Simulation summary

* amorphous In-Ga-Zn-O (In:Ga:Zn = 1:3:6), O atom (of a hydroxyl; neighbours Zn at 2.05 Å (which has 4 O), Zn at 2.06 Å (4 O), Zn at 2.09 Å (4 O); H at 1.005 Å; 1.0 Å from the defect) at interstitial H (charge +1; as a hydroxyl; nearest metals Zn at 2.3 Å, Zn at 2.4 Å, Zn at 2.8 Å, Zn at 2.9 Å and In at 2.9 Å), 1 eV broadening, energy scale calibrated to ZnO's measured peak: LAK with a full core hole on r2SCAN geometries (remark: such values missed their lab check; a learned potential made the glass) E_onset (O K-edge, σ = 0.25 Mb) 533.48 eV, centroid energy of the O K-edge absorption spectrum between 528 and 548 eV 539.45 eV, O K-edge XAS peak position (1st of 3 peaks) 537.0 eV, energy of the 2nd of 3 maxima in the oxygen K-edge X-ray absorption spectrum 539.2 eV, energy of the 3rd of 3 peaks in the O K-edge XAS spectrum 546.2 eV
* amorphous In-Ga-Zn-O (In:Ga:Zn = 1:4:1), O atom (neighbours Ga at 1.87 Å (which has 4 O), Ga at 1.92 Å (5 O), Ga at 1.94 Å (4 O), In at 2.62 Å (6 O)), defect-free, quenched sample 2, 1 eV broadening, energy scale calibrated to ZnO's measured peak: LAK with a full core hole on r2SCAN geometries (remark: such values missed their lab check; a learned potential made the glass) E_onset (O K-edge, σ = 0.25 Mb) 533.30 eV, centroid energy of the O K-edge absorption spectrum between 528 and 548 eV 538.59 eV, O K-edge XAS peak position (1st of 2 peaks) 535.0 eV, energy of the 2nd of 2 maxima in the oxygen K-edge X-ray absorption spectrum 537.6 eV
* amorphous In-Ga-Zn-O (In:Ga:Zn = 3:2:1), O atom (neighbours In at 2.07 Å (which has 5 O), In at 2.16 Å (5 O), In at 2.17 Å (5 O), In at 2.30 Å (5 O)), defect-free, quenched sample 6, 1 eV broadening, energy scale calibrated to ZnO's measured peak: LAK with a full core hole on r2SCAN geometries (remark: such values missed their lab check; a learned potential made the glass) E_onset (O K-edge, σ = 0.25 Mb) 531.68 eV, centroid energy of the O K-edge absorption spectrum between 528 and 548 eV 538.36 eV, O K-edge XAS peak position (1st of 2 peaks) 532.9 eV, energy of the 2nd of 2 maxima in the oxygen K-edge X-ray absorption spectrum 538.3 eV
* amorphous oxide of Ga and Zn in the atomic ratio 1:5, O atom (neighbours Zn at 1.95 Å (which has 4 O), Zn at 2.02 Å (4 O), Zn at 2.02 Å (4 O), Zn at 2.07 Å (4 O)), defect-free, quenched sample 1, 1 eV broadening, energy scale calibrated to ZnO's measured peak: r2SCAN with half a core hole (remark: such values missed their lab check; a learned potential made the glass) E_onset (O K-edge, σ = 0.25 Mb) 531.95 eV, centroid energy of the O K-edge absorption spectrum between 528 and 548 eV 538.73 eV, O K-edge XAS peak position (1st of 2 peaks) 537.4 eV, energy of the 2nd of 2 maxima in the oxygen K-edge X-ray absorption spectrum 543.7 eV
* amorphous In-Ga-Zn oxide (In:Ga:Zn = 2:1:3), O atom (neighbours Zn at 1.90 Å (which has 4 O), Zn at 1.93 Å (4 O), In at 2.11 Å (6 O)), defect-free, quenched sample 4, 1 eV broadening, energy scale calibrated to ZnO's measured peak: LAK with a full core hole on r2SCAN geometries (remark: such values missed their lab check; a learned potential made the glass) E_onset (O K-edge, σ = 0.25 Mb) 531.86 eV, centroid energy of the O K-edge absorption spectrum between 528 and 548 eV 538.31 eV, O K-edge XAS peak position (1st of 3 peaks) 534.3 eV, energy of the 2nd of 3 maxima in the oxygen K-edge X-ray absorption spectrum 537.0 eV, energy of the 3rd of 3 peaks in the O K-edge XAS spectrum 545.5 eV
* amorphous In-Ga-Zn-O (In:Ga:Zn = 2:3:1), O atom (neighbours In at 2.08 Å (which has 5 O), Ga at 2.11 Å (5 O), In at 2.14 Å (5 O), Zn at 2.14 Å (4 O); 2.79 Å from the defect) at an O vacancy (charge +2; the missing O was bonded to 1 In, 1 Ga and 1 Zn; nearest metals Zn at 2.3 Å, In at 2.4 Å, Ga at 2.6 Å, In at 3.0 Å and In at 3.2 Å), 1 eV broadening, energy scale calibrated to ZnO's measured peak: r2SCAN with half a core hole (remark: such values missed their lab check; a learned potential made the glass; includes a lasting rearrangement of the glass) E_onset (O K-edge, σ = 0.25 Mb) 531.06 eV, centroid energy of the O K-edge absorption spectrum between 528 and 548 eV 538.48 eV, O K-edge XAS peak position (1st of 2 peaks) 532.9 eV, energy of the 2nd of 2 maxima in the oxygen K-edge X-ray absorption spectrum 539.4 eV
* reduced-density amorphous InGaZnO4 (ρ = 4.75 g cm⁻³), O atom (neighbours Zn at 2.00 Å (which has 4 O), Zn at 2.05 Å (4 O), In at 2.11 Å (6 O), In at 2.15 Å (5 O)), defect-free, quenched sample 6, 1 eV broadening, energy scale calibrated to ZnO's measured peak: LAK with a full core hole on r2SCAN geometries (remark: such values missed their lab check; a learned potential made the glass) E_onset (O K-edge, σ = 0.25 Mb) 531.73 eV, centroid energy of the O K-edge absorption spectrum between 528 and 548 eV 538.50 eV, O K-edge XAS peak position (1st of 3 peaks) 533.8 eV, energy of the 2nd of 3 maxima in the oxygen K-edge X-ray absorption spectrum 537.5 eV, energy of the 3rd of 3 peaks in the O K-edge XAS spectrum 541.1 eV
* amorphous oxide of In and Ga in the atomic ratio 2:1, O atom (neighbours Ga at 1.88 Å (which has 5 O), In at 2.07 Å (5 O), In at 2.22 Å (6 O); 3.53 Å from the defect) at an O vacancy (charge +2; the missing O was bonded to 2 In and 1 Ga; nearest metals Ga at 2.6 Å, In at 2.6 Å, In at 2.8 Å, In at 3.2 Å and In at 3.4 Å), 1 eV broadening, energy scale calibrated to ZnO's measured peak: r2SCAN with half a core hole (remark: such values missed their lab check; a learned potential made the glass; includes a lasting rearrangement of the glass) E_onset (O K-edge, σ = 0.25 Mb) 531.38 eV, centroid energy of the O K-edge absorption spectrum between 528 and 548 eV 538.59 eV, O K-edge XAS peak position (1st of 4 peaks) 534.0 eV, energy of the 2nd of 4 maxima in the oxygen K-edge X-ray absorption spectrum 536.4 eV, energy of the 3rd of 4 peaks in the O K-edge XAS spectrum 538.7 eV, O K-edge XANES peak energy (peak 4 of 4) 546.4 eV
* amorphous Ga-Zn oxide (Ga:Zn = 2:1), O atom (neighbours Ga at 1.83 Å (which has 5 O), Zn at 1.84 Å (4 O), Zn at 1.97 Å (4 O)), defect-free, quenched sample 8, rearranged to a lower form, 1 eV broadening, energy scale calibrated to ZnO's measured peak: r2SCAN with half a core hole (remark: such values missed their lab check; a learned potential made the glass) E_onset (O K-edge, σ = 0.25 Mb) 532.07 eV, centroid energy of the O K-edge absorption spectrum between 528 and 548 eV 539.31 eV, O K-edge XAS peak position (1st of 2 peaks) 536.2 eV, energy of the 2nd of 2 maxima in the oxygen K-edge X-ray absorption spectrum 544.9 eV
* amorphous In-Ga-Zn-O (In:Ga:Zn = 2:1:2), O atom (neighbours Ga at 1.84 Å (which has 4 O), Zn at 1.87 Å (3 O), Zn at 1.91 Å (4 O); 3.33 Å from the defect) at an O vacancy (charge 0; the missing O was bonded to 2 In and 1 Zn; nearest metals In at 1.9 Å, Zn at 2.3 Å, Zn at 2.6 Å, In at 2.7 Å and Zn at 3.2 Å), 1 eV broadening, energy scale calibrated to ZnO's measured peak: r2SCAN with half a core hole (remark: such values missed their lab check; a learned potential made the glass; it may ionize in a larger cell) E_onset (O K-edge, σ = 0.25 Mb) 531.85 eV, centroid energy of the O K-edge absorption spectrum between 528 and 548 eV 539.18 eV, O K-edge XAS peak position (1st of 6 peaks) 534.3 eV, energy of the 2nd of 6 maxima in the oxygen K-edge X-ray absorption spectrum 535.7 eV, energy of the 3rd of 6 peaks in the O K-edge XAS spectrum 537.8 eV, O K-edge XANES peak energy (peak 4 of 6) 540.2 eV
* amorphous In-Zn oxide (In:Zn = 1:5), O atom (neighbours Zn at 1.90 Å (which has 4 O), Zn at 1.90 Å (4 O), In at 2.09 Å (6 O)), defect-free, quenched sample 3, 1 eV broadening, energy scale calibrated to ZnO's measured peak: r2SCAN with a full core hole (remark: such values missed their lab check; a learned potential made the glass) E_onset (O K-edge, σ = 0.25 Mb) 531.52 eV, centroid energy of the O K-edge absorption spectrum between 528 and 548 eV 538.43 eV, O K-edge XAS peak position (1st of 3 peaks) 534.7 eV, energy of the 2nd of 3 maxima in the oxygen K-edge X-ray absorption spectrum 536.9 eV, energy of the 3rd of 3 peaks in the O K-edge XAS spectrum 544.9 eV
* amorphous In-Ga-Zn oxide (In:Ga:Zn = 1:3:2), O atom (of a hydroxyl; neighbours Ga at 1.91 Å (which has 4 O), Zn at 2.02 Å (4 O), In at 2.53 Å (5 O); H at 0.975 Å; 0.98 Å from the defect) at interstitial H (charge +1; as a hydroxyl; nearest metals Ga at 2.4 Å, Zn at 2.5 Å, Ga at 2.9 Å, In at 3.0 Å and In at 3.0 Å), 1 eV broadening, energy scale calibrated to ZnO's measured peak: r2SCAN with a full core hole (remark: such values missed their lab check; a learned potential made the glass) E_onset (O K-edge, σ = 0.25 Mb) 534.19 eV, centroid energy of the O K-edge absorption spectrum between 528 and 548 eV 539.23 eV, energy of the sole O K-edge XANES peak 537.1 eV
* amorphous oxide of Ga and Zn in the atomic ratio 1:2, O atom (neighbours Ga at 1.84 Å (which has 4 O), Ga at 1.88 Å (4 O), Ga at 1.96 Å (5 O)), defect-free, quenched sample 5, 1 eV broadening, energy scale calibrated to ZnO's measured peak: LAK with a full core hole on r2SCAN geometries (remark: such values missed their lab check; a learned potential made the glass) E_onset (O K-edge, σ = 0.25 Mb) 533.13 eV, centroid energy of the O K-edge absorption spectrum between 528 and 548 eV 538.90 eV, O K-edge XAS peak position (1st of 2 peaks) 535.0 eV, energy of the 2nd of 2 maxima in the oxygen K-edge X-ray absorption spectrum 537.6 eV
* amorphous oxide of In and Zn in the atomic ratio 1:2, O atom (neighbours Zn at 1.91 Å (which has 4 O), Zn at 2.01 Å (5 O), Zn at 2.06 Å (4 O), In at 2.12 Å (6 O)), defect-free, quenched sample 7, 1 eV broadening, energy scale calibrated to ZnO's measured peak: r2SCAN with half a core hole (remark: such values missed their lab check; a learned potential made the glass) E_onset (O K-edge, σ = 0.25 Mb) 531.69 eV, centroid energy of the O K-edge absorption spectrum between 528 and 548 eV 539.04 eV, O K-edge XAS peak position (1st of 3 peaks) 533.4 eV, energy of the 2nd of 3 maxima in the oxygen K-edge X-ray absorption spectrum 537.3 eV, energy of the 3rd of 3 peaks in the O K-edge XAS spectrum 546.6 eV
* amorphous In-Ga oxide (In:Ga = 1:5), O atom (neighbours Ga at 1.88 Å (which has 4 O), Ga at 1.98 Å (5 O), Ga at 2.18 Å (5 O)), defect-free, quenched sample 4, 1 eV broadening, energy scale calibrated to ZnO's measured peak: r2SCAN with a full core hole (remark: such values missed their lab check; a learned potential made the glass) E_onset (O K-edge, σ = 0.25 Mb) 532.07 eV, centroid energy of the O K-edge absorption spectrum between 528 and 548 eV 538.23 eV, O K-edge XAS peak position (1st of 2 peaks) 534.2 eV, energy of the 2nd of 2 maxima in the oxygen K-edge X-ray absorption spectrum 539.9 eV
* amorphous In-Ga-Zn-O (In:Ga:Zn = 1:1:2), O atom (of a hydroxyl; neighbours In at 2.18 Å (which has 6 O), In at 2.19 Å (6 O); H at 0.970 Å; 0.97 Å from the defect) at interstitial H (charge +1; as a hydroxyl; nearest metals In at 2.7 Å, In at 2.8 Å, Zn at 2.9 Å, Zn at 2.9 Å and Ga at 3.1 Å), 1 eV broadening, energy scale calibrated to ZnO's measured peak: r2SCAN with a full core hole (remark: such values missed their lab check; a learned potential made the glass) E_onset (O K-edge, σ = 0.25 Mb) 532.89 eV, centroid energy of the O K-edge absorption spectrum between 528 and 548 eV 539.13 eV, O K-edge XAS peak position (1st of 3 peaks) 534.5 eV, energy of the 2nd of 3 maxima in the oxygen K-edge X-ray absorption spectrum 537.7 eV, energy of the 3rd of 3 peaks in the O K-edge XAS spectrum 545.4 eV
* amorphous Ga-Zn oxide (Ga:Zn = 1:1), O atom (neighbours Ga at 1.93 Å (which has 4 O), Ga at 1.94 Å (4 O), Ga at 1.97 Å (4 O), Zn at 2.20 Å (4 O); 1.89 Å from the defect) at an O vacancy (charge +2; the missing O was bonded to 2 Ga and 1 Zn; nearest metals Ga at 1.7 Å, Ga at 2.0 Å, Zn at 2.3 Å, Ga at 2.6 Å and Ga at 2.7 Å), 1 eV broadening, energy scale calibrated to ZnO's measured peak: LAK with a full core hole on r2SCAN geometries (remark: such values missed their lab check; a learned potential made the glass) E_onset (O K-edge, σ = 0.25 Mb) 533.20 eV, centroid energy of the O K-edge absorption spectrum between 528 and 548 eV 538.62 eV, O K-edge XAS peak position (1st of 3 peaks) 534.9 eV, energy of the 2nd of 3 maxima in the oxygen K-edge X-ray absorption spectrum 538.2 eV, energy of the 3rd of 3 peaks in the O K-edge XAS spectrum 542.5 eV
* amorphous In-Ga-Zn-O (In:Ga:Zn = 2:1:1), O atom (neighbours Ga at 1.97 Å (which has 4 O), Ga at 1.99 Å (4 O), Zn at 2.11 Å (4 O), In at 2.30 Å (6 O); 2.21 Å from the defect) at an O vacancy (charge +2; the missing O was bonded to 1 In, 1 Ga and 1 Zn; nearest metals Ga at 2.1 Å, Zn at 2.1 Å, In at 2.3 Å, In at 3.7 Å and In at 3.8 Å), 1 eV broadening, energy scale calibrated to ZnO's measured peak: LAK with a full core hole on r2SCAN geometries (remark: such values missed their lab check; a learned potential made the glass) E_onset (O K-edge, σ = 0.25 Mb) 531.98 eV, centroid energy of the O K-edge absorption spectrum between 528 and 548 eV 538.42 eV, O K-edge XAS peak position (1st of 3 peaks) 534.3 eV, energy of the 2nd of 3 maxima in the oxygen K-edge X-ray absorption spectrum 538.4 eV, energy of the 3rd of 3 peaks in the O K-edge XAS spectrum 543.7 eV
* amorphous In-Zn oxide (In:Zn = 2:1), O atom (neighbours Zn at 2.04 Å (which has 4 O), In at 2.11 Å (5 O), In at 2.18 Å (6 O)), defect-free, quenched sample 4, 1 eV broadening, energy scale calibrated to ZnO's measured peak: r2SCAN with half a core hole (remark: such values missed their lab check; a learned potential made the glass) E_onset (O K-edge, σ = 0.25 Mb) 530.78 eV, centroid energy of the O K-edge absorption spectrum between 528 and 548 eV 538.23 eV, O K-edge XAS peak position (1st of 4 peaks) 533.1 eV, energy of the 2nd of 4 maxima in the oxygen K-edge X-ray absorption spectrum 536.1 eV, energy of the 3rd of 4 peaks in the O K-edge XAS spectrum 538.8 eV, O K-edge XANES peak energy (peak 4 of 4) 543.5 eV
* amorphous oxide of Ga and Zn in the atomic ratio 5:1, O atom (of a hydroxyl; neighbours Ga at 1.85 Å (which has 4 O), Zn at 2.12 Å (4 O); H at 0.982 Å; 0.98 Å from the defect) at interstitial H (charge +1; as a hydroxyl; nearest metals Ga at 2.3 Å, Zn at 2.4 Å, Zn at 2.8 Å, Ga at 3.0 Å and Ga at 3.3 Å), 1 eV broadening, energy scale calibrated to ZnO's measured peak: LAK with a full core hole on r2SCAN geometries (remark: such values missed their lab check; a learned potential made the glass) E_onset (O K-edge, σ = 0.25 Mb) 533.83 eV, centroid energy of the O K-edge absorption spectrum between 528 and 548 eV 539.32 eV, O K-edge XAS peak position (1st of 2 peaks) 537.4 eV, energy of the 2nd of 2 maxima in the oxygen K-edge X-ray absorption spectrum 540.1 eV
* amorphous oxide of In and Zn in the atomic ratio 5:1, O atom (neighbours In at 2.05 Å (which has 4 O), In at 2.15 Å (5 O), In at 2.25 Å (5 O), In at 2.38 Å (6 O); 2.63 Å from the defect) at an O vacancy (charge +2; the missing O was bonded to 2 In and 2 Zn; nearest metals Zn at 2.3 Å, In at 2.4 Å, In at 2.4 Å, Zn at 2.7 Å and In at 3.8 Å), 1 eV broadening, energy scale calibrated to ZnO's measured peak: r2SCAN with a full core hole (remark: such values missed their lab check; a learned potential made the glass) E_onset (O K-edge, σ = 0.25 Mb) 531.11 eV, centroid energy of the O K-edge absorption spectrum between 528 and 548 eV 538.23 eV, O K-edge XAS peak position (1st of 3 peaks) 533.0 eV, energy of the 2nd of 3 maxima in the oxygen K-edge X-ray absorption spectrum 538.2 eV, energy of the 3rd of 3 peaks in the O K-edge XAS spectrum 540.7 eV
* amorphous In-Ga-Zn-O (In:Ga:Zn = 5:1:3), mean spectrum of 48 random O atoms, defect-free, 1 eV broadening, energy scale calibrated to ZnO's measured peak: r2SCAN with a full core hole (remark: such values missed their lab check; a learned potential made the glass) E_onset (O K-edge, σ = 0.25 Mb) 531.69 eV, centroid energy of the O K-edge absorption spectrum between 528 and 548 eV 538.43 eV, O K-edge XAS peak position (1st of 2 peaks) 533.9 eV, energy of the 2nd of 2 maxima in the oxygen K-edge X-ray absorption spectrum 537.3 eV
* amorphous Ga2O3, O atom (neighbours Ga at 1.83 Å (which has 4 O), Ga at 1.85 Å (4 O), Ga at 1.85 Å (4 O)), defect-free, quenched sample 8, 1 eV broadening, energy scale calibrated to ZnO's measured peak: LAK with a full core hole on r2SCAN geometries (remark: such values missed their lab check; a learned potential made the glass) E_onset (O K-edge, σ = 0.25 Mb) 533.52 eV, centroid energy of the O K-edge absorption spectrum between 528 and 548 eV 539.04 eV, O K-edge XAS peak position (1st of 2 peaks) 535.2 eV, energy of the 2nd of 2 maxima in the oxygen K-edge X-ray absorption spectrum 537.2 eV
* amorphous oxide of In and Ga in the atomic ratio 1:1, O atom (neighbours Ga at 1.87 Å (which has 5 O), Ga at 1.91 Å (5 O), In at 2.25 Å (6 O)), defect-free, quenched sample 6, 1 eV broadening, energy scale calibrated to ZnO's measured peak: r2SCAN with a full core hole (remark: such values missed their lab check; a learned potential made the glass) E_onset (O K-edge, σ = 0.25 Mb) 531.95 eV, centroid energy of the O K-edge absorption spectrum between 528 and 548 eV 538.89 eV, O K-edge XAS peak position (1st of 4 peaks) 534.4 eV, energy of the 2nd of 4 maxima in the oxygen K-edge X-ray absorption spectrum 538.1 eV, energy of the 3rd of 4 peaks in the O K-edge XAS spectrum 539.9 eV, O K-edge XANES peak energy (peak 4 of 4) 545.1 eV